crystal  space group  theory  remark  magnetic moment [μB per atom]
CaMn2Sb2  P21/m  r²SCAN  doubtful: it relaxed to a cell whose proportions differ from the given one's by over 8%  1.68